First-principles data

| compound | method | remark | E_ads (vs. isolated atom, negative = bound) [eV] |
|---|---|---|---|
| single Co adatom on 1 ML pseudomorphic Rh/Cu(111) | r2SCAN+rVV10 | this method missed its lab check on metal adatoms; the slab's magnetism may be an artefact; the added element's arrangement is assumed | -3.574 |
| single W adatom on Cr-substituted Mo(110) (Cr in 1/4 of the top layer) | r2SCAN+rVV10 | this method missed its lab check on metal adatoms; the added element's arrangement is assumed | -6.553 |
| isolated H adatom on Al(110) | PBEsol | not checked against measurements | -2.403 |